Computed values

Crystal & Space group & Method & Compression modulus [GPa] \\
\hline
B₃GdO₆ & #146 & r²SCAN & 181 \\